Simulation summary

Calculations on Na at the Hf position ($\mathrm{Na_{Hf}}$) in ordered Hf$_{0.5}$Zr$_{0.5}$Ta$_{2}$ (space group F$\bar{4}$3m) (1-in-4 replacement) with MACE-MPA-0 (machine-learned potential) yield an energy of substitution of 3.00 eV.
Calculations on Ni at the Ru position ($\mathrm{Ni_{Ru}}$) in RuFeIr$_{6}$ (space group P4/mmm) (1-in-4 replacement) with PET-OMat-S (machine-learned potential) yield an energy of substitution of 0.36 eV.
Calculations on a (001)-oriented TaNi surface (space group P4/nmm) (5.8 Å slab) with WC yield a density of states within about 0.2 eV of the Fermi energy of 1.712 states/eV per atom.
Calculations on Sb at the Se position ($\mathrm{Sb_{Se}}$) (site 4 of 7) in Ga$_{5}$Al$_{3}$TeSe$_{7}$ (space group P3m1) (14.3% Sb-doped) with LDA yield a calculated energy of the lowest unoccupied state relative to the highest occupied state of 0.000 eV.
Calculations on a neutral Rh-on-Ni antisite in Ir2RhCo4Ni (space group P4/mmm) (32-atom cell, from the pure elements) with r²SCAN (remark: doubtful) yield a ΔE$_{f}$ of 0.20 eV.
Calculations on Pt$_{3}$Cu$_{4}$ (space group R3) with LDA yield a density of states within about 0.4 eV of the Fermi energy of 0.699 states/eV per atom.
With LDA, we obtain for Ga substituting for V in YVO4 (space group I41/amd) (1 in 8) (remark: doubtful: it includes the strain energy of another functional's geometry) an energy of substitution of 7.97 eV.
Calculations on Ti at the Sc position ($\mathrm{Ti_{Sc}}$) in K$_{3}$ScCl$_{6}$ (space group R$\bar{3}$) (1-in-4 replacement) with LDA yield a cell spin magnetic moment of 1 Bohr magnetons and a largest local magnetic moment (spin contribution) of 0.898 Bohr magnetons.
Calculations on NaLiB$_{12}$C$_{2}$ (space group Pm) with PBEsol yield a Li–neighbour distance averaged over the 12 closest atoms of 2.382 Å and a Na–neighbour distance averaged over the 12 closest atoms of 2.459 Å.
Calculations on Ga at the Ge position ($\mathrm{Ga_{Ge}}$) (9-fold site) in ordered Ta$_{5}$Ge$_{2.5}$Si$_{0.5}$ (space group I422) (5% Ga-doped) with WC yield a density of states within about 0.4 eV of the Fermi energy of 0.379 states/eV per atom.
With LDA, we obtain for Fe substituting for Ag (3-fold site) in Ag5Pb2O6 (space group P-31m) (1 in 10) (remark: doubtful: it includes the strain energy of another functional's geometry) an energy of substitution of -0.95 eV.
Calculations on a neutral H interstitial ($\mathrm{H_{i}}$) in Zr$_{3}$B$_{4}$ (space group Immm) (35-atom host supercell) with r²SCAN yield a density of states within about 0.4 eV of the Fermi energy of 0.360 states/eV per atom.